## amorphous In-Ga oxide (In:Ga = 1:5), Ga atom (neighbours O at 1.85, 1.86 and 1.97 Å; H at 1.52 Å; nearest metal Ga at 2.99 Å; 1.52 Å from the defect) at interstitial H (charge -1; as H on metal; nearest metals Ga at 1.5 Å, Ga at 2.6 Å, Ga at 2.7 Å, In at 2.8 Å and Ga at 3.1 Å)
r2SCAN ΔSCF results
remark: not checked against measurements; a learned potential made the glass; usually not the lowest form at this charge; includes a lasting rearrangement of the glass; without the cell's charged background, about 0.2 eV higher per unit of positive charge
core-level Ga 2p binding-energy shift (relative to its element's mean in the defect-free film): -0.38 eV

## gallium zinc oxide (amorphous, 2 Ga per 1 Zn), Ga atom (with a share of the trapped electrons; neighbours O at 1.81, 1.96 and 1.99 Å; nearest metal Ga at 2.59 Å; 1.46 Å from the defect) at an O vacancy with one H 2.8 Å away (charge -1; as H on metal; the missing O was bonded to 2 Ga and 1 Zn; the metals nearest to the vacant site are Ga at 1.5 Å, Ga at 1.5 Å, Zn at 2.6 Å, Ga at 3.5 Å and Zn at 3.5 Å)
r2SCAN ΔSCF results
remark: not checked against measurements; a learned potential made the glass; metals trap two of the electrons; without the cell's charged background, about 0.2 eV higher per unit of positive charge
core-level Ga 2p binding-energy shift (relative to its element's mean in the defect-free film): -0.53 eV

## gallium zinc oxide (amorphous, 5 Ga per 1 Zn), Ga atom (with a share of the trapped electrons; neighbours O at 1.86, 1.86 and 1.91 Å; nearest metal Ga at 2.40 Å; 1.43 Å from the defect) at an O vacancy (charge 0; the missing O was bonded to 3 Ga; nearest metals Ga at 1.4 Å, Ga at 1.6 Å, Ga at 2.6 Å, Ga at 3.3 Å and Ga at 3.3 Å)
r2SCAN ΔSCF results
remark: not checked against measurements; a learned potential made the glass; includes a lasting rearrangement of the glass
core-level Ga 2p binding-energy shift (relative to its element's mean in the defect-free film): -0.21 eV

## indium gallium oxide (amorphous, 1 In per 2 Ga), Ga atom (neighbours O at 1.84, 1.90 and 1.94 Å; H at 1.53 Å; nearest metal Ga at 3.02 Å; 1.53 Å from the defect) at an O vacancy holding one H (charge -1; as H on metal; the missing O was bonded to 3 Ga; nearest metals Ga at 1.6 Å, In at 2.2 Å, Ga at 2.3 Å, Ga at 2.9 Å and Ga at 3.4 Å)
r2SCAN ΔSCF results
remark: not checked against measurements; a learned potential made the glass; metals trap two of the electrons, and in HSE06 such forms are almost never as stable as charge +1; without the cell's charged background, about 0.2 eV higher per unit of positive charge
core-level Ga 2p binding-energy shift (relative to its element's mean in the defect-free film): -0.35 eV

## amorphous 1:4:1 indium-gallium-zinc oxide, Ga atom (neighbours O at 1.89, 1.94, 2.04 and 2.06 Å; H at 1.59 Å; nearest metal Ga at 3.06 Å; 1.59 Å from the defect) at an O vacancy holding one H (charge +1; as H on metal; the missing O was bonded to 1 In and 2 Ga; nearest metals Ga at 2.0 Å, In at 2.1 Å, Ga at 2.2 Å, Ga at 3.1 Å and In at 3.6 Å)
r2SCAN ΔSCF results
remark: not checked against measurements; a learned potential made the glass; without the cell's charged background, about 0.2 eV higher per unit of positive charge
core-level Ga 2p binding-energy shift (relative to its element's mean in the defect-free film): -0.48 eV

## zinc-blende GaP in F-43m, Ru on Ga's site, charge +1, atom: Ga with 4 P at 2.35 to 2.41 Å, 3.8 Å from the defect
r2SCAN ΔSCF results
remark: such values missed their lab check, which had only other elements; one k-point can split like atoms by about 0.3 eV
core-level Ga 2p binding-energy shift (relative to the perfect crystal): 0.21 eV
initial-state part of the Ga 2p shift (relative to the perfect crystal): 0.27 eV
final-state (screening) part of the Ga 2p shift (relative to the perfect crystal): -0.06 eV

## indium gallium oxide (amorphous, 2 In per 1 Ga), Ga atom (neighbours O at 1.87, 1.91, 1.93, 2.09 and 2.10 Å; nearest metal Ga at 2.95 Å), defect-free, quenched sample 4
r2SCAN ΔSCF results
remark: not checked against measurements; a learned potential made the glass
core-level Ga 2p binding-energy shift (relative to its element's mean in the defect-free film): 0.47 eV

## amorphous Ga₂O₃ (a-Ga₂O₃), Ga atom (neighbours O at 1.83, 1.86 and 1.87 Å; H at 1.55 Å; nearest metal Ga at 3.04 Å; 1.55 Å from the defect) at an O vacancy with one H 2.9 Å away (charge -1; as H on metal; the missing O was bonded to 3 Ga; the metals nearest to the vacant site are Ga at 1.3 Å, Ga at 1.6 Å, Ga at 2.6 Å, Ga at 3.5 Å and Ga at 3.5 Å)
HSE06 ΔSCF on r2SCAN geometries results
remark: not checked against measurements; a learned potential made the glass; metals trap two of the electrons; without the cell's charged background, about 0.2 eV higher per unit of positive charge
core-level Ga 2p binding-energy shift (relative to its element's mean in the defect-free film): -0.06 eV